DFT results

La$_4$Sn$_2$O (I4/mmm, #139) by DFT (r2SCAN) => calculated band gap E$_g$ 0.0 eV
Sr$_2$OsO$_6$ (P2$_1$/c, #14) by DFT (r2SCAN) => calculated band gap E$_g$ 1.5 eV
LiNH2SO3 (Pca21) by hybrid DFT (HSE06) => calculated band gap E$_g$ 7.5 eV
HfSeS (P3m1, #156) by GW (G0W0 from r2SCAN) => calculated band gap E$_g$ 1.8 eV
Cs$_2$CuBr$_3$ (C2/c, #15) by hybrid DFT (HSE06) => calculated band gap E$_g$ 4.0 eV
YCoB$_2$ (Pnma, #62) by hybrid DFT (HSE06) => calculated band gap E$_g$ 0.3 eV
HgLiNaSe₂ (C2/m) by hybrid DFT (HSE06) => calculated band gap E$_g$ 1.5 eV
SrLa$_2$ZnO$_5$ (I4/mcm, #140) by hybrid DFT (HSE06) => calculated band gap E$_g$ 4.8 eV
ScFeRu (Imma, #74) by DFT (r2SCAN) => calculated band gap E$_g$ 0.0 eV
Ca$_3$H$_5$Cl (Cmcm, #63) by hybrid DFT (HSE06) => calculated band gap E$_g$ 3.0 eV
Ca5InGa2 (I4/mcm) by DFT (r2SCAN) => calculated band gap E$_g$ 0.0 eV
Sc4Ru2PdSn (R-3m) by DFT (r2SCAN) => calculated band gap E$_g$ 0.0 eV